DFT results

[PBEsol] trigonal Os1 Ta2 [P-3m1]: single-crystal elastic constant C33 = 429.7 GPa, single-crystal elastic constant C44 = 140.5 GPa, Poisson's ratio νH in the Hill approximation = 0.301, longitudinal acoustic velocity (polycrystalline average) = 4.883 km/s, speed of sound (shear waves, polycrystal) = 2.608 km/s, Debye temperature from elastic constants = 342.9 K
[LDA] tetragonal rubidium tellurate [I-42m]: single-crystal elastic constant C33 = 17.39 GPa, single-crystal elastic constant C44 = 1.47 GPa, Poisson's ratio νH in the Hill approximation = 0.439, longitudinal acoustic velocity (polycrystalline average) = 2.668 km/s, speed of sound (shear waves, polycrystal) = 0.879 km/s, Debye temperature from elastic constants = 98.86 K
[PBEsol] tetragonal Ge1 Ni1 Y1 [P4/nmm]: single-crystal elastic constant C33 = 157.9 GPa, single-crystal elastic constant C44 = 45.52 GPa, directionally averaged bare plasma frequency = 3.273 eV, in-plane Drude plasma frequency = 3.476 eV, directionally averaged resistivity–mean free path product = 13.47 10⁻¹⁶ Ω m², bulk resistivity × MFP, basal plane = 11.56 10⁻¹⁶ Ω m²
[HSE06] Zr2NiAl8 [P4/mmm]: single-crystal elastic constant C33 = 197.1 GPa, single-crystal elastic constant C44 = 62.56 GPa, Poisson's ratio νH in the Hill approximation = 0.248, longitudinal acoustic velocity (polycrystalline average) = 6.999 km/s, speed of sound (shear waves, polycrystal) = 4.053 km/s, Debye temperature from elastic constants = 526.8 K
[PBEsol] Ni2Al2Ge [P-3m1]: single-crystal elastic constant C33 = 287.4 GPa, single-crystal elastic constant C44 = 96.37 GPa, Poisson's ratio νH in the Hill approximation = 0.263, longitudinal acoustic velocity (polycrystalline average) = 6.575 km/s, speed of sound (shear waves, polycrystal) = 3.728 km/s, Debye temperature from elastic constants = 518.6 K
[PBEsol] tetragonal Al5 Ru1 Ti1 [P4/mmm]: single-crystal elastic constant C33 = 212.4 GPa, single-crystal elastic constant C44 = 76.18 GPa, Poisson's ratio νH in the Hill approximation = 0.259, longitudinal acoustic velocity (polycrystalline average) = 7.095 km/s, speed of sound (shear waves, polycrystal) = 4.045 km/s, Debye temperature from elastic constants = 532.2 K
[r2SCAN] tetragonal Mo3 Ta4 [I4/mmm]: single-crystal elastic constant C33 = 352.5 GPa, single-crystal elastic constant C44 = 37.28 GPa, Poisson's ratio νH in the Hill approximation = 0.390, longitudinal acoustic velocity (polycrystalline average) = 4.625 km/s, speed of sound (shear waves, polycrystal) = 1.966 km/s, Debye temperature from elastic constants = 258.3 K
[PBEsol] tetragonal Hf1 P2 Ru2 [I4/mmm]: single-crystal elastic constant C33 = 418.7 GPa, single-crystal elastic constant C44 = 61.14 GPa, Poisson's ratio νH in the Hill approximation = 0.323, longitudinal acoustic velocity (polycrystalline average) = 5.953 km/s, speed of sound (shear waves, polycrystal) = 3.045 km/s, Debye temperature from elastic constants = 418.5 K
[PBEsol] tetragonal ordered Ba0.5Ca0.5PtN [P-4m2]: single-crystal elastic constant C33 = 123.1 GPa, single-crystal elastic constant C44 = 34.38 GPa, directionally averaged bare plasma frequency = 4.418 eV, in-plane Drude plasma frequency = 5.389 eV, directionally averaged resistivity–mean free path product = 17.71 10⁻¹⁶ Ω m², bulk resistivity × MFP, basal plane = 11.94 10⁻¹⁶ Ω m²
[N12] tetragonal O5 Sc2 Se1 Sr3 [P4/mmm]: single-crystal elastic constant C33 = 130.1 GPa, single-crystal elastic constant C44 = 4.66 GPa, Poisson's ratio νH in the Hill approximation = 0.385, longitudinal acoustic velocity (polycrystalline average) = 5.155 km/s, speed of sound (shear waves, polycrystal) = 2.229 km/s, Debye temperature from elastic constants = 296.0 K
[HISS] hexagonal Ga1 Hf2 N1 [P63/mmc]: single-crystal elastic constant C33 = 314.3 GPa, single-crystal elastic constant C44 = 134.6 GPa, Poisson's ratio νH in the Hill approximation = 0.218, longitudinal acoustic velocity (polycrystalline average) = 5.396 km/s, speed of sound (shear waves, polycrystal) = 3.242 km/s, Debye temperature from elastic constants = 430.1 K
[PBE0-1/3] SrSnSeO6 [P312]: single-crystal elastic constant C33 = 124.7 GPa, single-crystal elastic constant C44 = 42.53 GPa, Poisson's ratio νH in the Hill approximation = 0.291, longitudinal acoustic velocity (polycrystalline average) = 5.928 km/s, speed of sound (shear waves, polycrystal) = 3.216 km/s, Debye temperature from elastic constants = 449.1 K
[PBEsol] tetragonal Ag1 Ga3 Y4 [P4/mmm]: single-crystal elastic constant C33 = 103.7 GPa, single-crystal elastic constant C44 = 52.57 GPa, Poisson's ratio νH in the Hill approximation = 0.284, longitudinal acoustic velocity (polycrystalline average) = 4.438 km/s, speed of sound (shear waves, polycrystal) = 2.439 km/s, Debye temperature from elastic constants = 287.5 K
[PBEsol] tetragonal Cr1 V4 [I4/m]: single-crystal elastic constant C33 = 328.2 GPa, single-crystal elastic constant C44 = 19.70 GPa, Poisson's ratio νH in the Hill approximation = 0.409, longitudinal acoustic velocity (polycrystalline average) = 6.261 km/s, speed of sound (shear waves, polycrystal) = 2.457 km/s, Debye temperature from elastic constants = 356.9 K
[optB88-vdW] HfAg5 [P4/mmm]: single-crystal elastic constant C33 = 116.8 GPa, single-crystal elastic constant C44 = 43.96 GPa, Poisson's ratio νH in the Hill approximation = 0.378, longitudinal acoustic velocity (polycrystalline average) = 3.447 km/s, speed of sound (shear waves, polycrystal) = 1.527 km/s, Debye temperature from elastic constants = 193.1 K
[PBEsol] tetragonal Ca1 Ga2 Ni1 Rh1 [I-4m2]: single-crystal elastic constant C33 = 144.1 GPa, single-crystal elastic constant C44 = 42.86 GPa, directionally averaged bare plasma frequency = 4.625 eV, in-plane Drude plasma frequency = 4.270 eV, directionally averaged resistivity–mean free path product = 13.95 10⁻¹⁶ Ω m², bulk resistivity × MFP, basal plane = 15.55 10⁻¹⁶ Ω m²